DFT results

BN (space group F-43m), Si on B's site next to a vacancy of N, charge +1, spin 1/2, about Cs symmetry, nucleus: B with 4 N at 1.56 to 1.57 Å, 2.49 Å from the atom with the most spin, mean of 2 alike / DD-PBE0 on HSE06 geometries / isotropic hyperfine parameter a for ¹¹B 8.33 MHz / dipolar hyperfine coupling T of ¹¹B (A∥ = a_iso + 2T) 1.35 MHz / ¹¹B nuclear quadrupole coupling eQV_zz/h 0.24 MHz / site spin magnetisation (Voronoi-cell integration) 0.010 electrons